Computed values

Calculations on rhombohedral Ta3WMoC4 (No. 160) with r²SCAN yield a shear modulus G of 177.1 GPa and a Young modulus of 450 GPa.
With r²SCAN, we obtain for orthorhombic Ni5Al3 (No. 65) a shear modulus G of 85.8 GPa and a Young modulus of 223 GPa. In the lab, Ni5Al3 (Cmmm) shows a Young's modulus of 196 GPa.
With r2SCAN+rVV10, we obtain for Zn4TlAs3 (P4/mmm) a shear modulus G of 18.6 GPa and a Young modulus of 49.2 GPa.
With r²SCAN, we obtain for rhombohedral ScBN2 (No. 166) a shear modulus G of 46 GPa and a Young modulus of 125 GPa.
Calculations on tetragonal NaYBe4N4 (No. 140) with r2SCAN+rVV10 yield a shear modulus G of 48 GPa and a Young modulus of 125 GPa.
Calculations on monoclinic AlMoO4 (No. 12) with r2SCAN+U yield a shear modulus G of 146 GPa and a Young modulus of 369 GPa.
Calculations on tetragonal Li2TlGaO4 (No. 121) with r²SCAN yield a shear modulus G of 36 GPa and a Young modulus of 93 GPa.
With r2SCAN+rVV10, we obtain for orthorhombic Cs2ZrO3 (cesium zirconate) (No. 63) a shear modulus G of 22 GPa and a Young modulus of 58 GPa.
Calculations on tetragonal CoAuGa3 (No. 129) with r²SCAN yield a shear modulus G of 43 GPa and a Young modulus of 114 GPa.
Calculations on orthorhombic CsNaZrSe3 (No. 63) with r²SCAN yield a shear modulus G of 14 GPa and a Young modulus of 34 GPa.
Calculations on orthorhombic La2Ni3As4 (No. 21) with r²SCAN yield a shear modulus G of 56 GPa.
Calculations on tetragonal YScCu4Si4 (No. 123) with PBE yield a shear modulus G of 70 GPa and a Young modulus of 175 GPa.
With PBE, we obtain for hexagonal HfTaN2 (No. 194) a shear modulus G of 138 GPa and a Young modulus of 359 GPa.
Calculations on trigonal BaEuBe2Si2 (No. 164) with r²SCAN yield a shear modulus G of 48.9 GPa and a Young modulus of 115 GPa.
With r2SCAN+rVV10, we obtain for monoclinic HfGeF8 (No. 15) a shear modulus G of 45.7 GPa and a Young modulus of 116 GPa.
Calculations on tetragonal Ta4ReSb4 (No. 87) with r²SCAN yield a shear modulus G of 43 GPa and a Young modulus of 108 GPa.
With r²SCAN, we obtain for Ba3MoB2O9 (P1) a shear modulus G of 21 GPa and a Young modulus of 54 GPa.
Calculations on orthorhombic Ni5ZnGe2 (No. 25) with r²SCAN yield a shear modulus G of 39 GPa and a Young modulus of 109 GPa.
Calculations on orthorhombic Ba2YInTe5 (No. 36) with r2SCAN+rVV10 yield a shear modulus G of 18 GPa and a Young modulus of 46 GPa.
Calculations on orthorhombic TiO2 (titanium dioxide) (No. 59) with r2SCAN+rVV10 yield a shear modulus G of 59 GPa and a Young modulus of 145 GPa. In the lab, TiO2 (P42/mnm) shows a Young's modulus of 284.2 GPa (density 4250 kg/m3, read from graph). In the lab, TiO2 (tetragonal) shows a shear modulus of 113 GPa (polycrystal, 293 K).
With r2SCAN+rVV10, we obtain for orthorhombic In2TeS2 (No. 36) a shear modulus G of 12 GPa and a Young modulus of 31 GPa.
Calculations on C (Fd-3m) with r²SCAN yield a shear modulus G of 548 GPa and a Young modulus of 1171 GPa. Experimentally, it has a shear modulus of 535.7 GPa (diamond) and a Young's modulus of 1100 GPa (diamond).
Calculations on trigonal NiIrZn2Ge (No. 156) with r²SCAN yield a shear modulus G of 42 GPa and a Young modulus of 116 GPa.
With r2SCAN+rVV10, we obtain for monoclinic Ti2N2ICl (No. 13) a shear modulus G of 23 GPa and a Young modulus of 58 GPa.